DFT results

compound & symmetry & functional & remark & result \\
\hline
Cu$_3$IrIn$_8$ & Pm$\bar{3}$m, cubic & HISS & - & volume per atom 21.0 Å3/atom \\
La2ScGaO6 & C2/m & GW (G0W0@r²SCAN) & - & calculated minimum vertical band gap 5.889 eV \\
Mn$_2$PdAuSb$_2$ & P$\bar{4}$m2, tetragonal & MACE-MPA-0 (machine-learned potential) & without LO-TO splitting & highest Γ-point phonon frequency 168 cm^-1 \\
Rb3TaTe4 & I-43m & optB86b-vdW & - & directional harmonic mean hole mass ⟨1/m$_h$*⟩⁻¹ 0.869 m₀ \\